Compound; Symmetry; Method; Result
NiLuGe2; Immm, #71; r²SCAN; "partial DOS of Lu 5d states at E_F per eV and Lu atom 0.43; partial DOS of Lu 4f states at E_F per eV and Lu atom 0.002; partial DOS of Ni 3d states at E_F per eV and Ni atom 0.34; partial DOS of Ge 4s states at E_F per eV and Ge atom 0.034; partial DOS of Ge 4p states at E_F per eV and Ge atom 0.21"
Zn4TiSc5; P4/mmm, #123; r²SCAN; "V_zz(Ti) -0.27 ×10²¹ V/m²; asymmetry parameter η of the Ti EFG tensor 0.00; size of the Ti NMR quadrupolar coupling C_Q 1.62 MHz; position of the highest-frequency peak in the titanium NQR spectrum 0.347 MHz"
IrZnGa4; I4/mcm; r²SCAN; bulk elastic modulus 107 GPa
GaCuCaGe2; I-4m2, #119; r²SCAN; "unscreened Drude plasma frequency ħω_p 3.54 eV; lowest principal unscreened plasma frequency 3.12 eV; lowest plasmon frequency 14.54 eV; solar absorptance α_s (opaque) 45 %; daylight transmission at 10 nm thickness 16 %; spectral width of the hyperbolic regime 0.00 eV"